{"formula": "BiLa₄Sb", "sg": "I4mm", "case": "neutral bismuth monovacancy, 30-atom supercell, referenced to the pure elements", "xc": "GGA-PBE", "defect formation energy [eV]": 3.73}
{"formula": "ordered Hf₀.₂₅Zr₀.₇₅C", "sg": "P4/mmm", "case": "neutral carbon monovacancy (next to 6 Zr), 32-atom supercell, referenced to the pure elements", "xc": "PET-OMAD-S (machine-learned potential)", "defect formation energy [eV]": 1.35}
{"formula": "AsI₂Sr₂Tl", "sg": "P6̄m2", "case": "neutral arsenic on the thallium site, +0.75% biaxial epitaxial strain on (0001) (ordered-phase indexing), 24-atom simulation cell, elemental phases as reference", "xc": "SevenNet-l3i5 (machine-learned potential)", "defect formation energy [eV]": 2.44}
{"formula": "Hf3ZrO8", "sg": "Amm2", "case": "neutral O vacancy (site 1 of 6), 24-atom cell, from the pure elements", "xc": "SevenNet-0 (machine-learned potential)", "defect formation energy [eV]": 6.70}
{"formula": "ordered Sb₂S₁.₅Se₁.₅", "sg": "Pm", "case": "neutral sulfur monovacancy (site 2 of 6), 40-atom supercell, referenced to the pure elements", "xc": "PET-MAD-S 1.6+D3(BJ) (machine-learned potential)", "defect formation energy [eV]": 1.92}
{"formula": "Ge₂SiSn₃", "sg": "P3m1", "case": "neutral germanium monovacancy (next to 1 Ge and 3 Sn), 24-atom supercell, referenced to the pure elements", "xc": "GGA-PBE", "remark": "doubtful: it includes the strain energy of another functional's geometry", "defect formation energy [eV]": 0.66}
{"formula": "HfO₄Sn", "sg": "Cmmm", "case": "neutral tin monovacancy, biaxially strained by +1.6% in the (100) plane (tetragonal {110}), cell of 24 atoms, relative to the elemental phases", "xc": "SCAN", "remark": "doubtful: it includes the strain energy of another functional's geometry", "defect formation energy [eV]": 11.67}
{"formula": "CrSi₄W", "sg": "C2/m", "case": "neutral chromium monovacancy, 36-atom supercell, referenced to the pure elements", "xc": "GGA-PBEsol", "defect formation energy [eV]": 3.19}
{"formula": "AlGaInN₃", "sg": "P3m1", "case": "neutral aluminum monovacancy (site 2 of 2), 36-atom supercell, referenced to the pure elements", "xc": "GGA-PBEsol", "defect formation energy [eV]": 8.81}
{"formula": "ordered Ge₀.₅Si₀.₅C", "sg": "R3m", "case": "neutral carbon on the silicon site, 28-atom supercell, referenced to the pure elements", "xc": "GGA-PBE", "remark": "doubtful: it includes the strain energy of another functional's geometry", "defect formation energy [eV]": 3.63}
{"formula": "pyrite-type SiP2", "sg": "Pa-3", "case": "neutral Si vacancy, 24-atom cell, P-rich", "xc": "LDA", "remark": "doubtful: it includes the strain energy of another functional's geometry", "defect formation energy [eV]": 2.75}
{"formula": "Pb2TiHfO6", "sg": "Pmm2", "case": "neutral O vacancy (site 4 of 5), 30-atom cell, from the pure elements", "xc": "GGA-PBE", "remark": "doubtful: it includes the strain energy of another functional's geometry", "defect formation energy [eV]": 4.60}
{"formula": "As₂Mg₂Sr", "sg": "P3̄m1", "case": "neutral arsenic monovacancy, -3% biaxial epitaxial strain on (0001) (ordered-phase indexing), 30-atom simulation cell, elemental phases as reference", "xc": "GGA-PBE", "defect formation energy [eV]": 3.54}
{"formula": "Lu2Si4TaNbO16", "sg": "P-4m2", "case": "neutral O vacancy (site 1 of 4), 24-atom cell, from the pure elements", "xc": "GGA-PBE", "defect formation energy [eV]": 5.10}
{"formula": "alpha-SnS", "sg": "Pnma", "case": "neutral H interstitial, 32-atom cell, S-rich", "xc": "LDA", "remark": "doubtful: it includes the strain energy of another functional's geometry", "defect formation energy [eV]": 0.67}
{"formula": "TiSnS4", "sg": "P3m1", "case": "neutral Ti vacancy, 24-atom cell, from the pure elements", "xc": "PBE+D3(BJ)", "defect formation energy [eV]": 7.49}
{"formula": "BInP₂", "sg": "R3m", "case": "neutral indium monovacancy, 28-atom supercell, referenced to the pure elements", "xc": "SevenNet-0 (machine-learned potential)", "defect formation energy [eV]": -2.72}
{"formula": "Ga3AlP3As", "sg": "R3m", "case": "neutral P vacancy (site 2 of 3), 32-atom cell, from the pure elements", "xc": "GGA-PBE", "defect formation energy [eV]": 3.04}
{"formula": "BiCu", "sg": "P6₃/mmc", "case": "neutral copper on the bismuth site, 32-site supercell, μ_Bi at the Bi-rich limit", "xc": "MACE-MPA-0 (machine-learned potential)", "defect formation energy [eV]": 0.92}
{"formula": "Cu₇Pd", "sg": "Pmmm", "case": "neutral copper monovacancy (site 1 of 4), 32-site supercell, μ_Pd at the Pd-rich limit", "xc": "WC", "remark": "doubtful: it includes the strain energy of another functional's geometry", "defect formation energy [eV]": 1.45}
{"formula": "Cd₅HgTe₆", "sg": "P3m1", "case": "neutral tellurium monovacancy (site 1 of 6), 36-atom supercell, referenced to the pure elements", "xc": "PET-MAD-S 1.6+D3(BJ) (machine-learned potential)", "defect formation energy [eV]": 1.71}
{"formula": "ordered Sn₀.₁₂₅Si₀.₈₇₅", "sg": "P4̄3m", "case": "neutral silicon monovacancy (next to 3 Si and 1 Sn), 32-site supercell, μ_Si at the Si-rich limit", "xc": "PET-OMat-S (machine-learned potential)", "defect formation energy [eV]": 2.28}
{"formula": "shandite-type In₂Ni₃S₂", "case": "neutral indium monovacancy (6-fold site), 28-atom supercell, referenced to the pure elements", "xc": "GGA-PBE", "remark": "doubtful", "defect formation energy [eV]": 1.32}
{"formula": "Hf₃N₈Nb₄Zr", "sg": "P6̄m2", "case": "neutral zirconium on the hafnium site, 32-atom supercell, referenced to the pure elements", "xc": "r²SCAN", "defect formation energy [eV]": -0.11}